PET-OMAD-S (machine-learned potential) predicts that monoclinic Cd2MgZnS2Se2 (Pm) has a Debye temperature from elastic wave velocities of 229.2 K.
MACE-MPA-0 (machine-learned potential) gives LiCaZn4Ga2Al2 (C222) a Debye temperature from elastic wave velocities of 288.1 K.
GGA-PBEsol gives monoclinic In2GaAlSb4 (Pm) a Debye temperature from elastic wave velocities of 220.7 K.
PET-OMAD-S (machine-learned potential) predicts that orthorhombic In3AlAs2Sb2 (Pmm2) has a Debye temperature from elastic wave velocities of 221.5 K.
GGA-PBEsol predicts that MgHgS2 (P-4m2) has a Debye temperature from elastic wave velocities of 212.5 K.
PET-OMat-S (machine-learned potential) gives monoclinic tristrontium tungstate (C2/m) a Debye temperature from elastic wave velocities of 338.6 K.
DFT-LDA predicts that chalcopyrite CuBTe2 has a Debye temperature from elastic wave velocities of 328.2 K.
PET-OMAD-S (machine-learned potential) predicts that In3Ga2AlSb6 (C222) has a Debye temperature from elastic wave velocities of 216.6 K.
GGA-PBEsol predicts that tetragonal RhCu2In (I-4m2) has a Debye temperature from elastic wave velocities of 301.9 K.
PET-OMat-S (machine-learned potential) gives orthorhombic Ba4ZrSnO8 (Cmmm) a Debye temperature from elastic wave velocities of 371.4 K.
GGA-PBEsol gives K2AuAs (Cmcm) a Debye temperature from elastic wave velocities of 160.1 K.
GGA-PBEsol predicts that rhombohedral Rb4ZnSb2 (R-3m) has a Debye temperature from elastic wave velocities of 115.6 K.
GGA-PBEsol predicts that tetragonal NbRu2Pt (P4/mmm) has a Debye temperature from elastic wave velocities of 476.9 K.
GGA-PBEsol predicts that monoclinic In6AsPS4 (C2/m) has a Debye temperature from elastic wave velocities of 279.1 K.
r²SCAN predicts that Ga4PAs3 (I-42m) has a Debye temperature from elastic wave velocities of 371.0 K.
GGA-PBEsol predicts that Ga2Al3As4Sb (R3m) has a Debye temperature from elastic wave velocities of 333.3 K.
GGA-PBEsol predicts that MgLaAg2 (R-3m) has a Debye temperature from elastic wave velocities of 213.2 K.
HISS+SOC predicts that hexagonal SrLiAs (P-6m2) has a Debye temperature from elastic wave velocities of 317.4 K.
vdW-DF2 gives trigonal SrSnSeO6 (P312) a Debye temperature from elastic wave velocities of 410.2 K.
r²SCAN gives monoclinic ordered Ga0.5Al0.5Sb (P2/m) a Debye temperature from elastic wave velocities of 271.4 K.
GGA-PBEsol predicts that tetragonal HfIrAu2 (P4/mmm) has a Debye temperature from elastic wave velocities of 241.8 K.
DFT-LDA predicts that tetragonal SnPb (P4/mmm) has a Debye temperature from elastic wave velocities of 117.7 K.
GGA-PBEsol predicts that tetragonal Ba4AsBiO (I4mm) has a Debye temperature from elastic wave velocities of 181.0 K.
GGA-PBEsol gives orthorhombic Ru3PtAl4 (Pmmm) a Debye temperature from elastic wave velocities of 487.3 K.